Calculated properties

When KMnF2Cl2 (P4/mmm) is calculated with r2SCAN+SOC, the total magnetic moment per atom is 0.67 Bohr magnetons per atom.
When PbNi₅ (Cmmm) is calculated with DFT (LDA), the total magnetic moment per atom is 0.00 Bohr magnetons per atom.
We ran r2SCAN-L on MnW₃ (Cmmm) and found that its total magnetic moment per atom is 0.43 Bohr magnetons per atom.
When AuCrLu₂C (P4/mmm) (under 4 GPa) is calculated with r2SCAN+rVV10, the total magnetic moment per atom is 0.49 Bohr magnetons per atom.
We ran Hartree-Fock on Sn₂FeLiO₆ (R3) (remark: not the ground state) and found that its total magnetic moment per atom is 0.50 Bohr magnetons per atom.
When Ga₂Fe₂Ge (P-3m1) is calculated with DFT-HSE06 (remark: not the ground state), the total magnetic moment per atom is 1.04 Bohr magnetons per atom.
When WCo2 (Fd-3m) is calculated with DFT-r2SCAN, the total magnetic moment per atom is 1.32 Bohr magnetons per atom.
When YMn2SnSi (Cmcm) is calculated with DFT-PBEsol, the total magnetic moment per atom is 0.79 Bohr magnetons per atom.
When TiMnF₆ (R-3) is calculated with DFT-r2SCAN, the total magnetic moment per atom is 0.62 Bohr magnetons per atom.
We ran DFT-r2SCAN on CoPt3O6 (Cmmm) (at 2 GPa) (remark: not the ground state) and found that its total magnetic moment per atom is 0.30 Bohr magnetons per atom.
We ran LDA (VWN) on Ir₂Mn (Cmmm) (+3.6% [010] uniaxial strain, lateral dimensions fixed) and found that its total magnetic moment per atom is 0.83 Bohr magnetons per atom.
We ran DFT-PBEsol on PtCo₄ (I4/m) and found that its total magnetic moment per atom is 1.39 Bohr magnetons per atom.